First-principles data

formula  space group  system  functional  remark  result
vacancy-ordered double perovskite Cs2HfI6  -  electron carriers  r2SCAN + SOC  -  thermopower S with 1e+18 carriers/cm³ at 300 K -677 uV/K; thermopower S with 1e+19 carriers/cm³ at 300 K -479 uV/K; thermopower S with 1e+20 carriers/cm³ at 300 K -283 uV/K; thermopower S with 1e+21 carriers/cm³ at 300 K -95 uV/K
Cu2HgSiSe4  I-42m  holes  r2SCAN + SOC  The undoped crystal's own electrons and holes change the coefficient by 10 μV/K or more up to 10¹⁸ per cm³ at 300 K, up to 10¹⁹ at 600 K and up to 10²⁰ at 900 K, and the second set's often at heavier doping and lower temperature too. Those values, of which some even have their sign reversed, hang on the gap, and on giving electrons and holes the same relaxation time. r2SCAN usually makes a gap too narrow. HSE06 gives these bands a gap of 0.88 eV  thermopower S with 1e+18 carriers/cm³ at 300 K 479 uV/K; thermopower S with 1e+19 carriers/cm³ at 300 K 352 uV/K; thermopower S with 1e+20 carriers/cm³ at 300 K 184 uV/K; thermopower S with 1e+21 carriers/cm³ at 300 K 74 uV/K
Ca2Pd3O8  No. 166  p-type transport  r2SCAN + SOC  The undoped crystal's own electrons and holes change the coefficient by 10 μV/K or more up to 10¹⁹ per cm³ at 900 K, and the second set's often at heavier doping and lower temperature too. Those values, of which some even have their sign reversed, hang on the gap, and on giving electrons and holes the same relaxation time. r2SCAN usually makes a gap too narrow. HSE06 gives these bands a gap of 2.78 eV; The holes are so heavy that they may hop rather than move in bands, which the calculation assumes  thermopower S with 1e+18 carriers/cm³ at 300 K 709 uV/K; thermopower S with 1e+19 carriers/cm³ at 300 K 511 uV/K; thermopower S with 1e+20 carriers/cm³ at 300 K 316 uV/K; thermopower S with 1e+21 carriers/cm³ at 300 K 144 uV/K
scheelite-type LiBiF4  -  electron carriers  r2SCAN + SOC  The electrons are so heavy that they may hop rather than move in bands, which the calculation assumes  thermopower S with 1e+18 carriers/cm³ at 300 K -767 uV/K; thermopower S with 1e+19 carriers/cm³ at 300 K -568 uV/K; thermopower S with 1e+20 carriers/cm³ at 300 K -370 uV/K; thermopower S with 1e+21 carriers/cm³ at 300 K -174 uV/K
SrNb2V2O11  No. 8  electron carriers  r2SCAN + SOC  -  thermopower S with 1e+18 carriers/cm³ at 300 K -539 uV/K; thermopower S with 1e+19 carriers/cm³ at 300 K -344 uV/K; thermopower S with 1e+20 carriers/cm³ at 300 K -173 uV/K; thermopower S with 1e+21 carriers/cm³ at 300 K -83 uV/K
K3V5O14  No. 157  electron carriers  r2SCAN + SOC  -  thermopower S with 1e+18 carriers/cm³ at 300 K -694 uV/K; thermopower S with 1e+19 carriers/cm³ at 300 K -496 uV/K; thermopower S with 1e+20 carriers/cm³ at 300 K -300 uV/K; thermopower S with 1e+21 carriers/cm³ at 300 K -116 uV/K
ordered W0.5Mo0.5S2  No. 164  electron carriers  r2SCAN + SOC  The undoped crystal's own electrons and holes change the coefficient by 10 μV/K or more up to 10¹⁸ per cm³ at 900 K, and the second set's often at heavier doping and lower temperature too. Those values hang on the gap, and on giving electrons and holes the same relaxation time. r2SCAN usually makes a gap too narrow. HSE06 gives these bands a gap of 1.33 eV  thermopower S with 1e+18 carriers/cm³ at 300 K -601 uV/K; thermopower S with 1e+19 carriers/cm³ at 300 K -404 uV/K; thermopower S with 1e+20 carriers/cm³ at 300 K -215 uV/K; thermopower S with 1e+21 carriers/cm³ at 300 K -64 uV/K
As2Te3O11  No. 2  electron carriers  r2SCAN + SOC  -  thermopower S with 1e+18 carriers/cm³ at 300 K -552 uV/K; thermopower S with 1e+19 carriers/cm³ at 300 K -354 uV/K; thermopower S with 1e+20 carriers/cm³ at 300 K -162 uV/K; thermopower S with 1e+21 carriers/cm³ at 300 K -40 uV/K
K4CdAs2  No. 166  electron carriers  HSE06 + SOC  -  thermopower S with 1e+18 carriers/cm³ at 300 K -319 uV/K; thermopower S with 1e+19 carriers/cm³ at 300 K -140 uV/K; thermopower S with 1e+20 carriers/cm³ at 300 K -38 uV/K
1T-PtS2  No. 164  p-type transport  HSE06 + SOC  -  thermopower S with 1e+18 carriers/cm³ at 300 K 593 uV/K; thermopower S with 1e+19 carriers/cm³ at 300 K 396 uV/K; thermopower S with 1e+20 carriers/cm³ at 300 K 208 uV/K; thermopower S with 1e+21 carriers/cm³ at 300 K 55 uV/K
AgSnF5  C2/c  electrons  HSE06 + SOC  -  thermopower S with 1e+18 carriers/cm³ at 300 K -412 uV/K; thermopower S with 1e+19 carriers/cm³ at 300 K -221 uV/K; thermopower S with 1e+20 carriers/cm³ at 300 K -73 uV/K
Ba3(BO3)2  No. 167  p-type transport  HSE06 + SOC  The holes are so heavy that they may hop rather than move in bands, which the calculation assumes  thermopower S with 1e+18 carriers/cm³ at 300 K 876 uV/K; thermopower S with 1e+19 carriers/cm³ at 300 K 678 uV/K; thermopower S with 1e+20 carriers/cm³ at 300 K 480 uV/K; thermopower S with 1e+21 carriers/cm³ at 300 K 282 uV/K
HfO2  No. 61  p-type transport  HSE06 + SOC  -  thermopower S with 1e+18 carriers/cm³ at 300 K 695 uV/K; thermopower S with 1e+19 carriers/cm³ at 300 K 497 uV/K; thermopower S with 1e+20 carriers/cm³ at 300 K 299 uV/K; thermopower S with 1e+21 carriers/cm³ at 300 K 104 uV/K
6H-perovskite Ba3CaSb2O9  -  electron carriers  HSE06 + SOC  -  thermopower S with 1e+18 carriers/cm³ at 300 K -384 uV/K; thermopower S with 1e+19 carriers/cm³ at 300 K -195 uV/K; thermopower S with 1e+20 carriers/cm³ at 300 K -62 uV/K
LiScO2  I41/amd  electrons  r2SCAN + SOC  -  thermopower S with 1e+18 carriers/cm³ at 300 K -476 uV/K; thermopower S with 1e+19 carriers/cm³ at 300 K -281 uV/K; thermopower S with 1e+20 carriers/cm³ at 300 K -111 uV/K; thermopower S with 1e+21 carriers/cm³ at 300 K -51 uV/K
BaSi2O2N2  No. 60  p-type transport  HSE06 + SOC  -  thermopower S with 1e+18 carriers/cm³ at 300 K 581 uV/K; thermopower S with 1e+19 carriers/cm³ at 300 K 384 uV/K; thermopower S with 1e+20 carriers/cm³ at 300 K 196 uV/K; thermopower S with 1e+21 carriers/cm³ at 300 K 69 uV/K